{"formula": "AgAl (11-20)", "sg": "P-6m2, #187", "case": "7.3 Å film", "xc": "PBEsol", "surface energy [J/m²]": 1.03}
{"formula": "beta-Sn3N4 (0001)", "sg": "P63/m, #176", "case": "8.7 Å film", "xc": "PBE+D3", "remark": "doubtful: it includes the strain energy of another functional's geometry", "surface energy [J/m²]": 1.70}
{"formula": "Ba3In2O6 (101)", "sg": "I4/mmm, #139", "case": "8.2 Å film", "xc": "MACE-MPA-0+D3(BJ) (machine-learned potential)", "surface energy [J/m²]": 0.87}
{"formula": "chalcopyrite-type ZnSiP2 (110)", "case": "9.5 Å film", "xc": "r2SCAN", "surface energy [J/m²]": 0.98}
{"formula": "β-CuCl (10-10)", "case": "16.6 Å film", "xc": "PBE", "surface energy [J/m²]": -0.13}
{"formula": "GaBi", "sg": "P4/nmm", "case": "(100) surface, 7.0 Å film", "xc": "PBE", "surface energy [J/m²]": 0.40}
{"formula": "Fe (110)", "sg": "Fm-3m, #225", "case": "7.2 Å film", "xc": "MEAM (force field)", "surface energy [J/m²]": 2.35, "measured": "Fe (phase not stated): mean surface energy 2.1 J/m² (generally measured just below melting point)"}
{"formula": "GeSiCSn (11-20)", "sg": "R3m, #160", "case": "5.6 Å film", "xc": "WC", "remark": "doubtful: it includes the strain energy of another functional's geometry", "surface energy [J/m²]": 1.27}
{"formula": "SrAlGe", "sg": "P-6m2", "case": "(11-20) surface, 10.7 Å film", "xc": "r2SCAN", "surface energy [J/m²]": 0.86}
{"formula": "2H-LiNbS2 (10-10)", "sg": "P63/mmc, #194", "case": "14.4 Å film", "xc": "PBE", "remark": "doubtful: it includes the strain energy of another functional's geometry", "surface energy [J/m²]": 1.47}
{"formula": "NiH (110)", "sg": "Fm-3m, #225", "case": "5.3 Å film", "xc": "PET-OMat-S (machine-learned potential)", "surface energy [J/m²]": 1.46}
{"formula": "Ta2TiC3 (001)", "sg": "Immm, #71", "case": "18.8 Å film", "xc": "LDA", "remark": "doubtful: it includes the strain energy of another functional's geometry", "surface energy [J/m²]": 4.16}
{"formula": "nisbite (NiSb2)", "case": "(010) surface, 9.6 Å film", "xc": "SevenNet-l3i5 (machine-learned potential)", "surface energy [J/m²]": 0.63}
{"formula": "θ-Al2O3 (100)", "case": "22.9 Å film", "xc": "PBE", "remark": "doubtful: it includes the strain energy of another functional's geometry", "surface energy [J/m²]": 0.59, "measured": "Al2O3 (phase not stated): mean surface energy 0.9 J/m²"}
{"formula": "Pb4SnS5 (010)", "sg": "Immm, #71", "case": "11.6 Å film", "xc": "LDA", "surface energy [J/m²]": 0.28}
{"formula": "ZnSiPAs (010)", "sg": "Cc, #9", "case": "3.9 Å film", "xc": "AM05", "remark": "doubtful: it includes the strain energy of another functional's geometry", "surface energy [J/m²]": 0.67}
{"formula": "TiAl (010)", "sg": "C2/m, #12", "case": "7.3 Å film", "xc": "PBE", "remark": "doubtful: it includes the strain energy of another functional's geometry", "surface energy [J/m²]": 1.96}
{"formula": "In3TeSeS", "sg": "P3m1", "case": "(11-20) surface, 6.2 Å film", "xc": "PET-OMat-S (machine-learned potential)", "surface energy [J/m²]": 0.19}
{"formula": "WC-type NbN", "sg": "P-6m2", "case": "(11-20) surface, 7.3 Å film", "xc": "LDA", "surface energy [J/m²]": 3.39}
{"formula": "TiCoSi (10-10)", "sg": "P-62m, #189", "case": "15.5 Å film", "xc": "LDA", "remark": "doubtful: it includes the strain energy of another functional's geometry", "surface energy [J/m²]": 3.30}
{"formula": "trirutile-type MgTa2O6 (100)", "case": "4.7 Å film", "xc": "PET-MAD-S 1.6 (machine-learned potential)", "surface energy [J/m²]": 1.25}
{"formula": "TiMoC (11-20)", "sg": "P3m1, #156", "case": "4.5 Å film", "xc": "LDA", "remark": "doubtful: it includes the strain energy of another functional's geometry", "surface energy [J/m²]": 3.32}
{"formula": "monoclinic NiP2", "sg": "C2/c", "case": "(001) surface, 7.3 Å film", "xc": "r2SCAN", "surface energy [J/m²]": 1.81}
{"formula": "NiAg2Al5 (110)", "sg": "Pmm2, #25", "case": "9.3 Å film", "xc": "MACE-MPA-0 (machine-learned potential)", "surface energy [J/m²]": 0.65}
{"formula": "LuF3 (10-10)", "sg": "P-3m1, #164", "case": "16.5 Å film", "xc": "r2SCAN", "remark": "doubtful: it includes the strain energy of another functional's geometry", "surface energy [J/m²]": 0.44}
{"formula": "Ta2O5 (010)", "sg": "Cmmm, #65", "case": "12.9 Å film", "xc": "PBE", "remark": "doubtful: it includes the strain energy of another functional's geometry", "surface energy [J/m²]": 0.51}
{"formula": "GaAlNAs (11-20)", "sg": "P3m1, #156", "case": "7.2 Å film", "xc": "LDA", "remark": "doubtful: it includes the strain energy of another functional's geometry", "surface energy [J/m²]": 0.27}
{"formula": "NaBiS2 (010)", "sg": "Fdd2, #43", "case": "8.7 Å film", "xc": "PBE", "remark": "doubtful: it includes the strain energy of another functional's geometry", "surface energy [J/m²]": 0.24}
{"formula": "NiMoP2 (10-10)", "sg": "P63/mmc, #194", "case": "5.8 Å film", "xc": "r2SCAN", "remark": "doubtful: it includes the strain energy of another functional's geometry", "surface energy [J/m²]": 1.80}
{"formula": "ScYN2 (110)", "sg": "P4/mmm, #123", "case": "11.7 Å film", "xc": "PBE", "remark": "doubtful: it includes the strain energy of another functional's geometry", "surface energy [J/m²]": 0.87}
{"formula": "InGaPAs (11-20)", "sg": "R3m, #160", "case": "10.3 Å film", "xc": "PBE", "surface energy [J/m²]": 0.49}
{"formula": "CdNiSe2 (11-20)", "sg": "R3m, #160", "case": "6.1 Å film", "xc": "PET-OMat-S (machine-learned potential)", "surface energy [J/m²]": 0.29}